Simulation summary

When rhombohedral NaLaIn2Br6 in R3, #146 is calculated with HSE06, the calculated smallest direct gap is 4.09 eV and the calculated Eg^SOC is 3.98 eV.
We ran HSE06 on trigonal Ag2GaCrO4 in P-3m1, #164 and found that its calculated smallest direct gap is 2.55 eV.
We ran GW (G₀W₀@r2SCAN) on hexagonal ordered W0.25Mo0.75Se2 in P-6m2, #187 and found that its calculated smallest direct gap is 1.72 eV, its Z(VBM) is 0.75, its quasiparticle weight at the conduction band minimum is 0.76, its calculated Eg^SOC is 1.26 eV and its calculated direct band gap with SOC is 1.47 eV.
When K2CaHfSe4 in P2/m is calculated with r2SCAN+rVV10, the calculated smallest direct gap is 1.22 eV and the calculated Eg^SOC is 1.16 eV.
We ran HSE06 on orthorhombic AlVO4 in C222_1, #20 and found that its calculated smallest direct gap is 4.95 eV and its calculated Eg^SOC is 4.94 eV.
We ran HSE06 on monoclinic Cs2Zn4V4O15 in C2/c, #15 and found that its calculated smallest direct gap is 4.90 eV and its calculated Eg^SOC is 4.90 eV.
When Cr4OF11 in P1 is calculated with HSE06, the calculated smallest direct gap is 2.75 eV.
We ran HSE06 on rhombohedral Tl3InO6 in R-3, #148 and found that its calculated smallest direct gap is 0.81 eV, its calculated Eg^SOC is 0.78 eV and its calculated direct band gap with SOC is 0.80 eV.